DFT results

## monoclinic HfO2 (P21/c), S on O's site next to interstitial F, charge 0, spin 1/2, on the O site with 3 Hf at a mean 2.08 Å, about C1 symmetry, nucleus: F with 3 Hf at 2.24 to 2.52 Å, 4 O at 2.38 to 2.55 Å and 1 S at 2.54 Å, part of the defect, 2.54 Å from the atom with the most spin
HSE06 results
remark: this charge is never the stable one; in a test radical the isotropic part was over 25% off the all-electron value
isotropic ¹⁹F hyperfine coupling a: 25.9 MHz
axial ¹⁹F hyperfine coupling b (A∥ = a + 2b): 23.9 MHz